crystal, space group, theory, result
ScInO₃, R3̄, HSE06 hybrid DFT, theoretical Eg^dir 5.09 eV
BaGa2Si2As2, R-3m, HSE06 hybrid DFT, theoretical Eg^dir 0.68 eV
LaTaO₄, P2₁/c, HSE06 hybrid DFT, theoretical Eg^dir 5.55 eV
orthorhombic SiAs₂, Pbam, HSE06 hybrid DFT, theoretical Eg^dir 1.63 eV
CsCu₃Se₂, C2/m, r2SCAN+rVV10, theoretical Eg^dir 0.53 eV
BeAl₁₀O₁₆, R3m, r2SCAN meta-GGA, theoretical Eg^dir 5.39 eV
Pb₂LuTaO₆, R3, HSE06 hybrid DFT, theoretical Eg^dir 4.13 eV; calculated density 9.94 g cm⁻³; energy relative to the most stable decomposition products 32 meV per atom
Ga₃Ge₂AsSe₃, P2₁, r2SCANh, theoretical Eg^dir 1.89 eV; theoretical band gap with SOC 1.81 eV; calculated density 5.08 g cm⁻³; energy relative to the most stable decomposition products 71 meV per atom